We ran PBEsol on C substituting for Si in Ti5Si3 (P63/mcm) (16.7% C) and found that its density of states within about 0.4 eV of the Fermi level is 0.692 states/eV per atom. We ran r2SCAN+rVV10 on Br substituting for Te (site 2 of 7) in HfPd3Te7Se (P3m1) (1 in 21) and found that its density of states within about 0.4 eV of the Fermi level is 0.394 states/eV per atom. We ran r2SCAN+SOC on YbPt2 (Fd-3m) and found that its density of states within about 0.4 eV of the Fermi level is 3.530 states/eV per atom. We ran r2SCAN+SOC on Si substituting for C (next to 6 V) in Ta2Nb2V3C7 (R-3m) (14.3% Si) and found that its density of states within about 0.4 eV of the Fermi level is 0.551 states/eV per atom. When Cu9Al2Ge (P4/mmm) is calculated with LDA, the density of states within about 0.4 eV of the Fermi level is 0.296 states/eV per atom. When Sr2Pt3AuSi4 (P-4m2) is calculated with HSE06, the density of states within about 0.4 eV of the Fermi level is 0.343 states/eV per atom. When the point defect Sr_Mg in MgW2O6 (Pmn21) (1 in every 4 substituted) is calculated with WC, the density of states within about 0.4 eV of the Fermi level is 0.277 states/eV per atom. We ran HSE12+SOC on ZrAl8B18 (R-3m) (dopants on mutually distant sites) and found that its density of states within about 0.4 eV of the Fermi level is 0.102 states/eV per atom. When the point defect Hf_Pt^0 (site 1 of 3) in Ca2HfPt4Ga3 (P-4m2) (30-atom supercell) is calculated with r2SCAN+SOC, the density of states within about 0.4 eV of the Fermi level is 0.517 states/eV per atom. We ran r²SCAN on a neutral V vacancy (next to 8 V) in V7Ru (Im-3m) (32-atom cell) and found that its density of states within about 0.4 eV of the Fermi level is 1.184 states/eV per atom. We ran r²SCAN on a neutral P-on-As antisite in Y6As2PTe3 (P-1) (36-atom cell) and found that its density of states within about 0.4 eV of the Fermi level is 0.343 states/eV per atom. We ran r²SCAN on the point defect H_i^0 in Ti6TaAlC4 (P-6m2) (48-atom supercell) and found that its density of states within about 0.4 eV of the Fermi level is 0.437 states/eV per atom. We ran rVV10 on a neutral Se vacancy (site 9 of 9) in Hf4SnSe9Te (Cm) (30-atom cell) and found that its density of states within about 0.4 eV of the Fermi level is 0.180 states/eV per atom. We ran TM on the point defect Na_Sr in SrLaPd2As2 (P-3m1) (1 in every 4 substituted) (remark: doubtful) and found that its density of states within about 0.4 eV of the Fermi level is 0.359 states/eV per atom. When LaPd3Ni2 (P6/mmm) is calculated with SCAN+rVV10, the density of states within about 0.4 eV of the Fermi level is 0.983 states/eV per atom. When TiAuIn2 (P4/mmm) is calculated with r²SCAN, the density of states within about 0.4 eV of the Fermi level is 0.526 states/eV per atom.